formula; case; functional; In-N Wiberg bond order (bond to the leaving group); central In atomic charge (IAO) [e]; intrinsic atomic orbital (IAO) charge of the departing nitrogen [e]
InN cluster model InF₂(H₂O)-NHIn(OH)₂(H₂O) in the intermediate state of its In–N bond-breaking reaction with H₃PO₄ in water; "3 further explicit waters, etchant at 1 mol/L, a path on which the metal first binds the new group; at this point: with the bond whole and a new group other than water on the metal"; ωB97M-V/SMD//B3LYP-D4; 0.45; 1.59; -1.00
InN cluster model InF₂(H₂O)-NHIn(OH)₂(H₂O) in the intermediate state of its In–N bond-breaking reaction with HF in water; "3 further explicit waters, etchant at 1 mol/L, a path on which the metal first binds the new group; at this point: with the bond whole and a new group other than water on the metal"; ωB97M-V/SMD//B3LYP-D4; 0.44; 1.62; -1.01